Simulation summary

[HSE06 hybrid DFT] W8NiIr11Co12 in Cmm2: density of states within about 0.4 eV of the Fermi energy = 0.335 states/eV per atom, electron spin polarization in an energy window around EF = 37.00 %, max. atomic spin moment ms = 1.899 μB
[rVV10] W2Mo3Se10 in Cm: computed minimum direct band gap = 1.243 eV [expt.: Mo0.6W0.4Se2 (alloy, P63/mmc): smallest direct gap = 1.55 eV (single crystal, 300 K, A exciton transition energy, exciton binding not added, piezoreflectance)]
[r2SCAN+D3(BJ)] Zr2Cu2GeSiSb2 in P-4m2, neutral Cu on the Si site, 32-atom host supercell, chemical potentials taken from the elemental phases (remark: doubtful: it includes the strain energy of another functional's geometry): formation energy = 1.1 eV
[PET-OMAD-S+D3(BJ) (machine-learned potential)] Ag2CuPS4 in I-4: Hill-averaged shear modulus GH = 13.50 GPa, aggregate Young's modulus Y (VRH) = 38.39 GPa, elastic constant C11 = 103.8 GPa, elastic constant C12 = 81.91 GPa, elastic constant C13 = 72.39 GPa, elastic constant C33 = 84.34 GPa
[HSE06 hybrid DFT] Sc4IrNi2 in R-3m, (0001) surface plane, film 21.5 angstroms in thickness: computed energy gap = 0.0 eV
[r2SCAN meta-GGA] LuNiAl2 in Cmcm: density of states within about 0.2 eV of the Fermi energy = 0.372 states/eV per atom
[MACE-MPA-0 (machine-learned potential)] Sr3PbO5 in P-43m: formation energy per atom = -2.2 eV atom⁻¹
[HISS] Pt2Ag in P-3m1, (10-10) surface, 11.9 Å film: density of states within about 0.2 eV of the Fermi energy = 0.532 states/eV per atom